Calculated properties

r²SCAN run on monoclinic Ag2Cr2MnSe6(0 0 1) (space group C2/m), terminated by a half-occupied layer of Ag over 3 Se finished: electron work function = 4.04 eV
r²SCAN run on tetragonal GeSiTi2V2(1 0 0) (space group P4mm), terminated by TiVGe over TiVSi finished: electron work function = 4.15 eV
r²SCAN run on triclinic In2O5P(0 1 -1) (space group P-1), terminated by O over O finished: electron work function = 6.00 eV
r²SCAN run on Y4Pd3Ge (space group Pmm2), (011) surface, ending in Y over Y, Pd and Ge finished: electron work function = 3.07 eV
r²SCAN+rVV10 run on rhombohedral CuGaTe2(0001) (space group R3m), terminated by Cu over Te finished: electron work function = 3.97 eV
r²SCAN run on CePt2B (space group P6222), (0001) surface, ending in half a plane of B over CePt2 finished: electron work function = 3.57 eV
r²SCAN run on rhombohedral CN3Sc8(0001) (space group R-3m), terminated by 4 Sc over CN3 finished: electron work function = 4.41 eV
r²SCAN run on tetragonal GeMnNi6(1 0 0) (space group P4/mmm), terminated by 2 Ni over MnNi finished: electron work function = 4.31 eV